Calculated properties

| compound | symmetry | theory | result |
|---|---|---|---|
| Ge2 Se3 Sn1 | P3m1, No. 156 | HSE | calculated energy band gap 0.48 eV |
| Am1 Bi1 Ca1 O6 Sr1 | P-1, No. 2 | r²SCAN | Am-site μ_spin magnitude (incl. SOC) 3.90 μ_B |
| V6WRu5 | Cmmm | r²SCAN | V-site μ_spin magnitude (incl. SOC) 0.62 μ_B; W-site μ_spin magnitude (incl. SOC) 0.26 μ_B; Ru-site μ_spin magnitude (incl. SOC) 0.16 μ_B; total spin moment (SOC included) 3.00 μB per formula unit |
| Nb3 Ta2 W3 | Immm, No. 71 | r²SCAN | L* value 79; CIELAB a* 1; yellowness (b*) 2; chroma in the CIE L*a*b* colour space 2 |
| NaCd2MoF8 | Cmmm | r2SCAN+U | depth of the other spin channel's band edge below the valence band maximum 2.15 eV; opposite-spin conduction band edge above the CBM 0.14 eV |
| K6IBr3Cl2 | C2/m | r2SCAN+rVV10 | volume 34.7 Å³ per atom |
| CuMoO4 | Cmcm | r²SCAN | conduction-band effective mass 24.00 m0 |
| Cu1 La8 Sn2 | C2/m, No. 12 | r²SCAN | elastic constant C44 21.8 GPa; elastic constant C55 11.6 GPa; elastic constant C66 18.9 GPa; elastic constant C15 -7.4 GPa; elastic constant C25 4.9 GPa; elastic constant C35 -6.5 GPa |
| Se5 Sn1 Sr2 | P2₁2₁2, No. 18 | HSE | calculated smallest direct band-gap energy Eg,dir 1.80 eV; calculated E_gap with SO coupling 1.71 eV; calculated minimum vertical band gap in the presence of SOC 1.78 eV |
| MgNi2Ge | Cmcm | r²SCAN | real relative permittivity (n² − k²) at 633 nm -1.7; imaginary relative permittivity (2nk) at 633 nm 20 |
| Br9 Ca1 K3 Mn2 | P-3m1, No. 164 | r2SCAN+U+rVV10 | ab-plane hole mass 2.3 m0; c-axis hole mass mh,c 8.6 m0 |
| F6 Fe1 Ga1 In1 | C2, No. 5 | HSE | calculated energy band gap 3.64 eV |
| Cu1 Fr1 Pa1 S3 | Cmcm, No. 63 | r2SCAN+rVV10 | splitting between the top valence band and the next same-spin band 0.00 eV |
| Ca3 P4 Pd7 | C2/m, No. 12 | r²SCAN | real relative permittivity (n² − k²) at 633 nm 2.3; imaginary relative permittivity (2nk) at 633 nm 13 |
| Au5 Mg1 Zn6 | Immm, No. 71 | r²SCAN | real relative permittivity (n² − k²) at 633 nm -19; imaginary relative permittivity (2nk) at 633 nm 17 |
| Rh3 Te8 | R-3, No. 148 | r2SCAN+rVV10 | N(EF) 0.30 per eV per atom |
| Sr3AgIn | Cmcm | r²SCAN | Ag 4d electron count per atom (filled states) 9.9; normalized first moment of the occupied Ag 4d projected density of states about EF -4.53 eV; In 5s electron count per atom (filled states) 1.7; normalized first moment of the occupied In 5s projected density of states about EF -5.12 eV; In 5p electron count per atom (filled states) 3.4; normalized first moment of the occupied In 5p projected density of states about EF -0.93 eV |
| As2 Fr2 In1 Li1 | Ibam, No. 72 | r2SCAN+rVV10 | Vzz at the Fr nucleus -4.65 ×10²¹ V/m²; asymmetry parameter η of the Fr EFG tensor 0.31; Vzz at the Li nucleus 0.094 ×10²¹ V/m²; asymmetry parameter η of the Li EFG tensor 0.64; modulus of the lithium nuclear quadrupole coupling e²Qq/h 0.091 MHz; highest nuclear quadrupole resonance frequency of lithium 0.049 MHz |
| Cr5P3 | P63/mcm | r²SCAN | mean Bader charge on chromium atoms 0.77 e; mean Bader charge on phosphorus atoms -1.28 e |
| Ca1 Ru5 Zr4 | P4/mmm, No. 123 | r²SCAN | compression modulus 150 GPa |
| Na2(OH)F | P21/m | r2SCAN+rVV10 | Vzz at the O nucleus 15.4 ×10²¹ V/m²; asymmetry parameter η of the O EFG tensor 0.10; modulus of the oxygen nuclear quadrupole coupling e²Qq/h 9.52 MHz; highest nuclear quadrupole resonance frequency of oxygen 2.85 MHz; Vzz at the H nucleus 4.71 ×10²¹ V/m²; asymmetry parameter η of the H EFG tensor 0.05 |
| Au2 Ni1 Pt1 | R3m, No. 160 | r²SCAN | bulk resistivity times mean free path along the axis where the product is largest 30.9 ×10⁻¹⁶ Ω m² |
| Ni7 Rh1 | Fm-3m, No. 225 | r²SCAN | bare intraband plasma frequency ħω_p 6.20 eV; localized surface plasmon resonance quality factor −ε1/ε2 at 633 nm 0.50; solar absorptivity of the opaque material 26 %; visible light transmission (VLT) through a 10 nm film 15 %; mean interband ε″ (800–2500 nm) 41 |
| α-Ce(SO₄)₂·4H₂O | - | r2SCAN+rVV10 | mean Bader charge on cerium atoms 2.62 e; mean Bader charge on hydrogen atoms 0.66 e; mean Bader charge on sulfur atoms 4.10 e; mean Bader charge on oxygen atoms -1.34 e |